Simulation summary

IrCu (P4/mmm), neutral Cu vacancy, 32-atom cell; PBEsol; DOS within ~0.4 eV of EF 1.370 states/eV per atom
YSc₂N₃ (Immm); PBEsol; lowest Γ-point phonon frequency excluding acoustic modes (imaginary reported as negative) 154.3 cm-1
InGaAl3P2As3 (Cm); GFN1-xTB (tight binding); average volume per atom 22.5 Å^3/atom
NaLiTaNbO6 (C2); PBE (remark: doubtful); average electron effective mass 3.21 m0